Formula; Space group; Theory; Result
hexagonal Ba2Sr3In5Sn; #187; r2SCAN; "plasma energy 1.94 eV; RMS Fermi velocity 3.84 ×10⁵ m/s; electrical resistivity times electron MFP 53.6 ×10⁻¹⁶ Ω m²; ħω_p,min 1.20 eV; ωp,max 2.22 eV; electrical resistivity times electron mean free path (ρ·λ) for transport along the best axis 42.5 ×10⁻¹⁶ Ω m²"
monoclinic K6Mg2O5; #12; HSE06; calculated E_gap 3.10 eV